First-principles data

1. layer of (100)-oriented o-Hf0.5Zr0.5O2 with an amorphous SiO2 underlayer, O atom (bonded to 3 Si at 1.69 to 1.78 Å; 4.2 Å from the defect's centre; 6.3 Å into the amorphous SiO2 from the other interface) at an O vacancy (charge +2; 3.0 Å into the amorphous SiO2 from the interface) in a stack: PBEsol ΔSCF on HSE06 geometries (remark: atoms' shifts narrowly missed their lab check; one small model of the interface; the alloy is an ordered stand-in; includes this model's interface dipole) ΔEB(O 1s) relative to the mean defect-free o-Hf0.5Zr0.5O2 line 4.88 eV, ΔEIS(O 1s) relative to the mean line in defect-free o-Hf0.5Zr0.5O2 3.29 eV, final-state (screening) component of the O 1s binding-energy shift with respect to the mean peak position inside the orthorhombic Hf0.5Zr0.5O2 without the defect 1.59 eV
2. Al2O3 film on the GaN(0001) substrate, O atom (bonded to 3 Al at 1.79 to 1.85 Å; 2.5 Å from the defect's centre; 1.0 Å into the amorphous Al2O3 from the interface at the N face (000-1) of GaN) at an N vacancy (charge +3; 0.9 Å into the GaN from the interface at the N face (000-1) of GaN) in a stack: r²SCAN ΔSCF on HSE06 geometries (remark: atoms' shifts narrowly missed their lab check; one small model of the interface; the glass has partly ordered) O 1s binding energy shift relative to the average inside the defect-free amorphous Al2O3 1.83 eV
3. tetragonal hafnium silicate [#141], Bi dopant on a Hf site (BiHf), charge +1, atom: O with 1 Si at 1.65 Å, 1 Bi at 2.14 Å and 1 Hf at 2.26 Å, 2.1 Å from the defect: HSE06 ΔSCF on r²SCAN geometries (remark: such values missed their lab check) ΔEB(O 1s) relative to the perfect crystal 0.62 eV
4. antiferrodistortive STO, H-Na pair (H_i–Na_Sr), charge 0, atom: O with 1 H at 0.97 Å, 2 Ti at 2.11 Å and 3 Sr at 2.75 to 3.08 Å, 1.0 Å from the defect: HSE06 ΔSCF on r²SCAN geometries (remark: such values missed their lab check) ΔEB(O 1s) relative to the same site in the perfect lattice 2.27 eV, O 1s core-level binding energy shift relative to the average over O sites in the perfect crystal 2.27 eV